DFT results

Within r²SCAN, Mg6Ni3Cu (R32) is found to have a volume of 15.6 Å³/atom.
Within GGA-PBE, IrLuF₆ (R-3) is found to have a formation energy of -2.62 eV/atom.